Calculated properties

1. Zr₃BeB₅ [P2/m]: r²SCAN volume per atom 10.7 Å3/atom
2. Na₂V₃O₇ [P-3]: r2SCAN+U E_form -2.43 eV atom⁻¹
3. W₄Re₃Ru [Im-3m]: HSE crystal density 19.05 g/cm3, energy above the lowest-energy combination of other phases 148 meV atom⁻¹
4. RbInIBr [Pnma]: HSE06+D3 net spin moment 0.00 μB per atom
5. Ba₃La₄O₉ [R3]: r²SCAN crystal density 5.83 g/cm3, energy above the lowest-energy combination of other phases 55 meV atom⁻¹, cohesion energy 6.26 eV atom⁻¹
6. LaCoO₃ [C2/c]: r2SCAN+U shear modulus 59 GPa
7. CaMg(TeO₃)₂ [P2₁/c]: DD-RSH-CAM with spin-orbit coupling calculated band gap Eg 5.74 eV
8. TlTaSe₃ [Pnma]: r2SCAN+rVV10 E_form -0.76 eV atom⁻¹